{"compound": "Ge5Zn3", "space_group": "R-3m", "method": "DFT (r2SCAN)", "remark": "doubtful", "electronic density of states near the Fermi level (within about 0.2 eV) [states/eV per atom]": 0.323}